Simulation summary

Q: What does r2SCAN+U+rVV10 give for AuMnRbCl₆ (C2)?
A: The magnetic moment is 0.56 μB per atom.

Q: What does r2SCAN+U give for manganese(III) carbonate (P1)?
A: The magnetic moment is 0.29 μB per atom.

Task: estimate the r2SCAN+rVV10 result for Cu₂Rb₃Cl₇ (Ccce).
Answer: magnetic moment 0.00 μB per atom

Task: estimate the r2SCAN+U+rVV10 result for CoTlRbBr₄ (P2₁/m).
Answer: magnetic moment 0.00 μB per atom

Q: What does r²SCAN give for Sr2Fe2Ge2C (C2/m)?
A: The magnetic moment is 0.00 μB per atom.

Task: estimate the r2SCAN+U+rVV10 result for VCrRbI₆ (P312).
Answer: magnetic moment 0.67 μB per atom

Q: What does r²SCAN give for Ce3Pa2PuP6 (C2/m)?
A: The magnetic moment is 0.00 μB per atom.

Task: estimate the r²SCAN result for GaInCa₄ (C2/c).
Answer: magnetic moment 0.10 μB per atom

Q: What does r²SCAN give for Mn₄CuS₈ (F4̄3m)?
A: The magnetic moment is 1.00 μB per atom.

Task: estimate the r2SCAN+U result for NbUNa₂O₆ (P4mm).
Answer: magnetic moment 0.00 μB per atom

Task: estimate the r²SCAN result for ZrYAs (P4/nmm).
Answer: magnetic moment 0.19 μB per atom

Q: What does r2SCAN+U+rVV10 give for Mo₂Cs₃I₉ (P6₃/mmc)?
A: The magnetic moment is 0.00 μB per atom.